First-principles data

Calculations on an In atom (with a share of the trapped electrons; neighbours O at 2.09, 2.11 and 2.15 Å; nearest metal In at 2.78 Å; 4.36 Å from the defect) at interstitial H (charge -1; as a hydroxyl; nearest metals Zn at 2.2 Å, In at 2.3 Å, In at 2.6 Å, In at 2.8 Å and In at 3.4 Å) in amorphous In-Zn oxide (In:Zn = 5:1) with r2SCAN ΔSCF (remark: not checked against measurements; a learned potential made the glass; it may ionize in a larger cell; metals trap two of the electrons, and in HSE06 such forms are almost never as stable as charge +1; without the cell's charged background, about 0.2 eV higher per unit of positive charge) yield an In 3d core-level binding energy shift relative to the In average in the defect-free film of -0.51 eV.

With HSE06 ΔSCF on r2SCAN geometries, we obtain for an In atom (with a share of the trapped electrons; neighbours O at 2.23, 2.27, 2.32, 2.35 and 2.39 Å; nearest metal In at 2.86 Å; 1.78 Å from the defect) at an O vacancy with one H 3.2 Å away (charge -1; as H on metal; the missing O was bonded to 4 In; the metals nearest to the vacant site are In at 1.8 Å, In at 1.8 Å, In at 2.4 Å, In at 3.8 Å and In at 3.8 Å) in amorphous In-Ga oxide (In:Ga = 3:1) (remark: not checked against measurements; a learned potential made the glass; metals trap two of the electrons, and in HSE06 such forms are almost never as stable as charge +1; without the cell's charged background, about 0.2 eV higher per unit of positive charge) an In 3d core-level binding energy shift relative to the In average in the defect-free film of -0.26 eV.

With LAK ΔSCF on r2SCAN geometries, we obtain for an In atom (neighbours O at 2.06, 2.08, 2.09, 2.20 and 2.29 Å; nearest metal In at 3.00 Å; 2.47 Å from the defect) at an O vacancy (charge +2; the missing O was bonded to 4 In; nearest metals In at 2.5 Å, In at 2.5 Å, In at 2.5 Å, In at 2.7 Å and In at 3.5 Å) in glassy In2O3 (remark: not checked against measurements; a learned potential made the glass; without the cell's charged background, about 0.2 eV higher per unit of positive charge) an In 3d core-level binding energy shift relative to the In average in the defect-free film of 0.04 eV.

Calculations on an In atom (with a share of the trapped electrons; neighbours O at 2.17, 2.19, 2.23, 2.38 and 2.50 Å; nearest metal In at 2.86 Å; 1.93 Å from the defect) at an O vacancy holding one H (charge -1; as H on metal; the missing O was bonded to 2 In and 1 Zn; nearest metals In at 1.8 Å, In at 1.9 Å, Zn at 2.2 Å, Ga at 3.3 Å and Zn at 3.5 Å) in amorphous phase of InGaZnO4 (3 K/ps quench) with r2SCAN ΔSCF (remark: not checked against measurements; a learned potential made the glass; it may ionize in a larger cell; metals trap two of the electrons, and in HSE06 such forms are almost never as stable as charge +1; without the cell's charged background, about 0.2 eV higher per unit of positive charge) yield an In 3d core-level binding energy shift relative to the In average in the defect-free film of -0.55 eV.

Calculations on an In atom (neighbours O at 2.09, 2.26, 2.27, 2.29, 2.31 and 2.34 Å; nearest metal Ga at 3.08 Å; 3.84 Å from the defect) at an O vacancy (charge +2; the missing O was bonded to 2 In and 1 Ga; nearest metals Ga at 1.8 Å, In at 2.0 Å, In at 2.5 Å, In at 3.4 Å and Zn at 3.5 Å) in amorphous indium gallium zinc oxide with an atomic ratio of In:Ga:Zn = 3:1:1 with HSE06 ΔSCF on r2SCAN geometries (remark: not checked against measurements; a learned potential made the glass; includes a lasting rearrangement of the glass; without the cell's charged background, about 0.2 eV higher per unit of positive charge) yield an In 3d core-level binding energy shift relative to the In average in the defect-free film of 0.91 eV.

With HSE06 ΔSCF on r2SCAN geometries, we obtain for an In atom (with a share of the trapped electrons; neighbours O at 2.14, 2.15, 2.18, 2.24 and 2.39 Å; nearest metal In at 3.11 Å; 1.97 Å from the defect) at an O vacancy with one H 2.8 Å away (charge -1; as H on metal; the missing O was bonded to 4 In; the metals nearest to the vacant site are In at 1.7 Å, In at 2.0 Å, In at 2.2 Å, In at 2.4 Å and Ga at 3.4 Å) in amorphous In-Ga-Zn oxide (In:Ga:Zn = 3:2:1) (remark: not checked against measurements; a learned potential made the glass; it may ionize in a larger cell; metals trap two of the electrons, and in HSE06 such forms are almost never as stable as charge +1; without the cell's charged background, about 0.2 eV higher per unit of positive charge) an In 3d core-level binding energy shift relative to the In average in the defect-free film of -0.37 eV.

With HSE06 ΔSCF on r2SCAN geometries, we obtain for an In atom (with a share of the trapped electrons; neighbours O at 2.07, 2.16, 2.24 and 2.38 Å; nearest metal In at 2.90 Å; 3.94 Å from the defect) at interstitial H (charge -1; as a hydroxyl; nearest metals Zn at 2.3 Å, Zn at 2.4 Å, Zn at 2.5 Å, In at 2.9 Å and Zn at 2.9 Å) in amorphous In-Ga-Zn oxide (In:Ga:Zn = 5:1:6) (remark: not checked against measurements; a learned potential made the glass; it may ionize in a larger cell; metals trap two of the electrons, and in HSE06 such forms are almost never as stable as charge +1; includes a lasting rearrangement of the glass; without the cell's charged background, about 0.2 eV higher per unit of positive charge) an In 3d core-level binding energy shift relative to the In average in the defect-free film of -0.80 eV.

With HSE06 ΔSCF on r2SCAN geometries, we obtain for an In atom (with a share of the trapped electrons; neighbours O at 2.11, 2.13, 2.16 and 2.30 Å; nearest metal In at 2.77 Å; 2.87 Å from the defect) at interstitial H (charge -1; as a hydroxyl; nearest metals Ga at 2.4 Å, Ga at 2.4 Å, Ga at 2.5 Å, Ga at 2.7 Å and In at 2.9 Å) in amorphous In-Ga-O with In:Ga = 1:2 (remark: not checked against measurements; a learned potential made the glass; metals trap two of the electrons, and in HSE06 such forms are almost never as stable as charge +1; includes a lasting rearrangement of the glass; without the cell's charged background, about 0.2 eV higher per unit of positive charge) an In 3d core-level binding energy shift relative to the In average in the defect-free film of -0.30 eV.

With HSE06 ΔSCF on r2SCAN geometries, we obtain for an In atom (with a share of the trapped electrons; neighbours O at 2.14, 2.21, 2.33 and 2.36 Å; nearest metal Ga at 2.86 Å; 1.87 Å from the defect) at an O vacancy holding one H (charge -1; as H on metal; the missing O was bonded to 2 In and 1 Ga; nearest metals In at 1.9 Å, Ga at 1.9 Å, In at 2.4 Å, Zn at 2.6 Å and Zn at 3.3 Å) in amorphous In-Ga-Zn oxide (In:Ga:Zn = 2:1:3) (remark: not checked against measurements; a learned potential made the glass; it may ionize in a larger cell; metals trap two of the electrons, and in HSE06 such forms are almost never as stable as charge +1; without the cell's charged background, about 0.2 eV higher per unit of positive charge) an In 3d core-level binding energy shift relative to the In average in the defect-free film of -0.44 eV.

With r2SCAN ΔSCF, we obtain for the point defect Tc_In in InP (charge 0, atom: In with 4 P at 2.56 to 2.60 Å, 4.1 Å from the defect) (remark: such values missed their lab check, which had only other elements; one k-point can split like atoms by about 0.3 eV) an In 3d core-level shift relative to the perfect crystal of -0.11 eV, an initial-state In 3d binding-energy shift with respect to the pristine crystal of -0.03 eV and a final-state term of the In 3d CLS (referenced to the defect-free bulk) of -0.08 eV.

Calculations on an In atom (with a share of the trapped electrons; neighbours O at 2.11, 2.11 and 2.18 Å; nearest metal Zn at 2.90 Å; 1.37 Å from the defect) at an O vacancy (charge 0; the missing O was bonded to 2 In and 2 Zn; nearest metals In at 1.4 Å, Zn at 1.7 Å, In at 2.6 Å, Zn at 2.7 Å and Zn at 3.0 Å) in amorphous In-Zn-O with In:Zn = 1:1 with r2SCAN ΔSCF (remark: not checked against measurements; a learned potential made the glass; it may ionize in a larger cell) yield an In 3d core-level binding energy shift relative to the In average in the defect-free film of -0.46 eV.

With r2SCAN ΔSCF, we obtain for an In atom (with a share of the trapped electrons; neighbours O at 2.04, 2.17, 2.27, 2.39 and 2.56 Å; nearest metal Ga at 2.90 Å; 1.94 Å from the defect) at an O vacancy (charge 0; the missing O was bonded to 3 In and 1 Ga; nearest metals Ga at 1.7 Å, In at 1.9 Å, In at 2.4 Å, In at 2.9 Å and In at 3.5 Å) in amorphous indium gallium zinc oxide with an atomic ratio of In:Ga:Zn = 10:1:1 (remark: not checked against measurements; a learned potential made the glass) an In 3d core-level binding energy shift relative to the In average in the defect-free film of -0.24 eV.

With HSE06 ΔSCF on r2SCAN geometries, we obtain for an In atom (neighbours O at 2.05, 2.11, 2.17, 2.25, 2.27 and 2.55 Å; nearest metal Zn at 3.14 Å; 2.74 Å from the defect) at interstitial H (charge +1; as a hydroxyl; nearest metals Zn at 2.4 Å, In at 2.6 Å, In at 2.7 Å, Zn at 2.9 Å and Zn at 3.0 Å) in amorphous indium gallium zinc oxide with an atomic ratio of In:Ga:Zn = 1:1:2 (remark: not checked against measurements; a learned potential made the glass; without the cell's charged background, about 0.2 eV higher per unit of positive charge) an In 3d core-level binding energy shift relative to the In average in the defect-free film of 0.43 eV.

With r2SCAN ΔSCF, we obtain for an In atom (neighbours O at 2.08, 2.17, 2.18, 2.24 and 2.26 Å; H at 1.96 Å; nearest metal In at 3.16 Å; 1.96 Å from the defect) at an O vacancy holding two H (charge +2; as one H on metal and a hydroxyl; the missing O was bonded to 4 In; nearest metals In at 2.1 Å, In at 2.3 Å, In at 2.3 Å, In at 2.6 Å and Ga at 3.5 Å) in amorphous In-Ga-Zn oxide (In:Ga:Zn = 3:1:2) (remark: not checked against measurements; a learned potential made the glass; without the cell's charged background, about 0.2 eV higher per unit of positive charge) an In 3d core-level binding energy shift relative to the In average in the defect-free film of -0.09 eV.

Calculations on an In atom (neighbours O at 2.08, 2.16, 2.20, 2.34 and 2.43 Å; H at 1.84 Å; nearest metal Ga at 3.19 Å; 1.84 Å from the defect) at an O vacancy holding one H (charge -1; as H on metal; the missing O was bonded to 1 In, 2 Ga and 1 Zn; nearest metals Zn at 2.1 Å, In at 2.2 Å, Ga at 2.2 Å, Ga at 2.8 Å and Zn at 3.1 Å) in amorphous In-Ga-Zn oxide (In:Ga:Zn = 1:4:1) with r2SCAN ΔSCF (remark: not checked against measurements; a learned potential made the glass; it may ionize in a larger cell; metals trap two of the electrons, and in HSE06 such forms are almost never as stable as charge +1; without the cell's charged background, about 0.2 eV higher per unit of positive charge) yield an In 3d core-level binding energy shift relative to the In average in the defect-free film of -0.68 eV.

With HSE06 ΔSCF on r2SCAN geometries, we obtain for an In atom (with a share of the trapped electrons; neighbours O at 2.10, 2.14 and 2.34 Å; H at 2.43 Å; nearest metal Ga at 2.48 Å; 1.84 Å from the defect) at an O vacancy holding one H (charge -1; as H on metal; the missing O was bonded to 1 In and 2 Ga; nearest metals In at 1.8 Å, Ga at 2.0 Å, Ga at 2.2 Å, Ga at 3.3 Å and Ga at 3.5 Å) in amorphous In-Ga-O with In:Ga = 1:5 (remark: not checked against measurements; a learned potential made the glass; metals trap two of the electrons, and in HSE06 such forms are almost never as stable as charge +1; without the cell's charged background, about 0.2 eV higher per unit of positive charge) an In 3d core-level binding energy shift relative to the In average in the defect-free film of -0.01 eV.